## Hf₃ZrTi₂N₆ in C2/m, (100) slab, d_slab = 14.1 Å
DFT-PBEsol results
WF: 3.1 eV